DFT results

| crystal | symmetry | system | theory | remark | result | experiment |
|---|---|---|---|---|---|---|
| NiAg8 | I4/mmm | - | r2SCAN meta-GGA | - | average volume per atom 16.5 Å3/atom | - |
| PtCu6 | R-3m | neutral Pt-on-Cu antisite (site 2 of 3), 28-atom cell | HSE06 hybrid DFT | - | electronic DOS in a window of about ±0.4 eV centered on the Fermi energy 0.231 states/eV per atom | - |
| MnP-type palladium monosilicide | - | Mg dopant on a Pd site, 1-in-16 replacement | r2SCAN meta-GGA | - | substitution energy 1.80 eV | - |
| ordered CdS<sub>0.6</sub>Te<sub>0.4</sub> | #160 | (11-20) surface plane, 4.3 Å thick film | HSE06 hybrid DFT | - | calculated E<sub>g</sub> 2.90 eV | CdS0.6Te0.4 (alloy): optical gap = 1.54 eV (film, direct allowed transition, Tauc plot) |
| ordered Ga<sub>0.5</sub>Al<sub>0.5</sub>P<sub>0.5</sub>Sb<sub>0.5</sub> | #6 | - | r2SCAN meta-GGA | - | cell length a 5.778 Å; b 4.103 Å; cell length c 8.237 Å | - |
| ordered CoGe<sub>1.5</sub>Sn<sub>0.5</sub> | #39 | - | PET-OMat-S (machine-learned potential) | - | average volume per atom 15.8 Å3/atom | - |
| Cs<sub>5</sub>Nb<sub>2</sub>S<sub>4</sub>Br<sub>9</sub> | #71 | neutral interstitial H atom, 40 atoms per supercell | r2SCAN meta-GGA | - | maximum change in position of a host atom 1.025 Å | - |
| MgCdTe2 | P1 | Ag substituting for Cd (site 1 of 2), 1 in 8 | AM05 | doubtful: it includes the strain energy of another functional's geometry | substitution energy 1.64 eV | - |
| Pd5GaP | P4/mmm | - | r2SCAN meta-GGA | - | cell length a 3.899 Å; cell length c 6.795 Å | a = 3.871, c = 6.735 Å (tetragonal) |
| Mn<sub>6</sub>WCr | #38 | - | DFT (PBEsol) | - | magnetic moment per atom 0.66 μB/atom | - |
| Zr2SnWS6Se2 | Cm | - | rev-vdW-DF2 | - | electronic DOS in a window of about ±0.4 eV centered on the Fermi energy 0.369 states/eV per atom; ZrSnS<sub>3</sub>Se–ZrWS<sub>3</sub>Se mixing energy (Pm endmembers as reference) 3.799 meV per atom | - |
| Ba<sub>3</sub>Hf<sub>2</sub>MnO<sub>9</sub> | #164 | - | r2SCAN meta-GGA | - | magnetic moment per atom 0.20 μB/atom | - |
| Ba<sub>3</sub>In<sub>2</sub>Ge<sub>4</sub> | #12 | Sb dopant on a Ge site (next to 3 In), 1-in-12 replacement | HSE06 hybrid DFT | - | electronic DOS in a window of about ±0.4 eV centered on the Fermi energy 0.188 states/eV per atom | - |
| SnHfSi2O7 | C2 | - | HSE06 hybrid DFT | - | calculated largest energy gap near the Fermi level 4.135 eV; calculated HOMO-LUMO energy gap ΔE<sub>HL</sub> 4.135 eV | - |
| Ta<sub>2</sub>Si (ditantalum silicide) | #62 | - | HSE06 hybrid DFT | doubtful: it includes the strain energy of another functional's geometry | ΔE<sub>f</sub> -0.65 eV/atom | Ta2Si (I4/mcm): formation enthalpy = -127 kJ/mol (298 K) |
| NiNbO<sub>4</sub> | #109 | (100) surface plane, 9.8 Å thick film | HSE06 hybrid DFT | doubtful: it includes the strain energy of another functional's geometry | E<sub>surf</sub> 0.61 J/m2 | - |
| LiMgH<sub>3</sub> | #148 | (11-20) surface plane, 5.0 Å thick film | WC | - | calculated lowest direct bandgap 2.859 eV | - |
| Pd<sub>2</sub>AgCu<sub>5</sub> | #139 | neutral Ag vacancy, 32 atoms per supercell | DFT-LDA | - | electronic DOS in a window of about ±0.4 eV centered on the Fermi energy 0.378 states/eV per atom | - |
| Ti2NbRh3 | P4/mmm | (110) surface, 6.2 Å film | HSE06 hybrid DFT | doubtful: it includes the strain energy of another functional's geometry | E<sub>surf</sub> 2.13 J/m2 | - |
| YRu<sub>4</sub>P<sub>2</sub> | #136 | - | DFT (PBEsol) | - | ΔE<sub>f</sub> -0.76 eV/atom | - |
| AlN (aluminum nitride) | #225 | Mo dopant on an Al site, 1-in-27 replacement | r²SCAN+D3(BJ)-ATM | - | M<sub>tot</sub> per cell 3 μ_B; largest single-site spin moment (m<sub>max</sub>) 1.748 μ_B | - |
| Te<sub>4</sub>O<sub>9</sub> | #148 | Pd dopant on a Te site (6-fold site), 1-in-8 replacement | rev-vdW-DF2 | - | M<sub>tot</sub> per cell 1.995 μ_B; largest single-site spin moment (m<sub>max</sub>) 0.302 μ_B | - |
| monoclinic aluminium niobate | - | Mn dopant on an Al site, 1-in-6 replacement | HSE12s | - | calculated largest energy gap near the Fermi level 4.143 eV; calculated HOMO-LUMO energy gap ΔE<sub>HL</sub> 4.143 eV; M<sub>tot</sub> per cell 4 μ_B; largest single-site spin moment (m<sub>max</sub>) 3.514 μ_B | - |
| Zr<sub>3</sub>NbC<sub>2</sub>N<sub>2</sub> | #166 | (11-20) surface plane, 6.4 Å thick film | vdW-DF | - | workfunction 2.95 eV | - |